According to r²SCAN+rVV10, a free-standing (-111) slab of monoclinic (P21/c) HfO2 with 4 cation layers (clean surface) (remark: not checked against measurements) has a d_1,2 (cation layers numbered from the surface, mean of both surfaces) of 3.153 Å and a d_2,3 (cation layers numbered from the surface, mean of both surfaces) of 3.142 Å.
At the r²SCAN+rVV10 level, a free-standing (010) film of 4 cation layers cut from antipolar orthorhombic (Pbca) ZrO2 (indexed on a 10.1 × 5.3 × 5.1 Å cell, bare) (remark: not checked against measurements) shows a d_1,2 (cation layers numbered from the surface, mean of both surfaces) of 2.514 Å and a d_2,3 (cation layers numbered from the surface, mean of both surfaces) of 2.659 Å.